Calculated properties

* germanium (100)-(2×1) whose dimers each hold one SH and one hydrogen, with all SH on the same side of the row, etch step (*Ge)2(*GeH)Ge(SH) + HF(g) + H2O(g) → (*Ge)(*GeH)GeF(SH) + *GeH + H2O(g) (HF breaking the Ge-Ge back bond, with H2O as the proton's relay), Ge site with initial Ge–S 2.26 Å and Ge–Ge 2.45/2.46/2.50 Å, 1.28 nm² cell: r²SCAN+rVV10 r(Ge–F) for the newly formed bond, product 1.77 Å, r(Ge–H) for the newly formed bond, product 1.53 Å